{"formula": "glassy CuAsTeSe (atomic ratio Cu:As:Te:Se = 30:10:54:6)", "xc": "r2SCAN+rVV10", "remark": "a learned potential made the glass; this method failed its lab check; its conductivities tend to be low", "κAF at 100 K [W/(m·K)]": 0.182, "κAF at 150 K [W/(m·K)]": 0.190, "κAF at 200 K [W/(m·K)]": 0.194, "κAF at 250 K [W/(m·K)]": 0.195, "κAF at 400 K [W/(m·K)]": 0.197, "κAF at 500 K [W/(m·K)]": 0.198}